Computed values

Within hybrid DFT (HSE06), a vacancy–hydrogen defect pair (V_O–Hᵢ) in hexagonal La₂O₃ in P3̄m1, No. 164 (charge -2, spin 3/2, on the O site with 4 La at a mean 2.39 Å, about C3v symmetry, nucleus: La with 1 H at 2.33 Å and 6 O at 2.37 to 2.90 Å, 3.78 Å from the atom with the most spin, mean of 3 alike) (remark: hardly checked against measurements for such a metal; the ground state is unsure; the orbital term is left out, and may be large; the isotropic part lacks core polarization) is found to have a principal ¹³⁹La hyperfine coupling of smallest magnitude of 60.9 MHz, an intermediate-magnitude principal value of the HFC tensor A(¹³⁹La) of 67.9 MHz and an eigenvalue of the ¹³⁹La hyperfine interaction tensor with the largest absolute value of 81.7 MHz. Within hybrid DFT (HSE06), La on Hf's site next to a vacancy of O in monoclinic HfO2 in P21/c (charge 0, spin 1/2, on the O site with 3 Hf at a mean 2.08 Å, about C1 symmetry, nucleus: La with 7 O at 2.23 to 3.13 Å, part of the defect, 3.74 Å from the atom with the most spin) (remark: hardly checked against measurements for such a metal; the isotropic part lacks core polarization) is found to have a principal ¹³⁹La hyperfine coupling of smallest magnitude of 345 MHz, an intermediate-magnitude principal value of the HFC tensor A(¹³⁹La) of 353 MHz and an eigenvalue of the ¹³⁹La hyperfine interaction tensor with the largest absolute value of 480 MHz. Within hybrid DFT (HSE06), lanthanum on the zirconium site in monoclinic O₂Zr (charge 0, spin 1/2, about C1 symmetry, nucleus: La with 7 O at 2.25 to 2.44 Å, part of the defect, 2.37 Å from the atom with the most spin) (remark: a lower, rearranged state exists; the isotropic part lacks core polarization) is found to have a principal ¹³⁹La hyperfine coupling of smallest magnitude of 83.6 MHz, an intermediate-magnitude principal value of the HFC tensor A(¹³⁹La) of 84.2 MHz and an eigenvalue of the ¹³⁹La hyperfine interaction tensor with the largest absolute value of 201 MHz.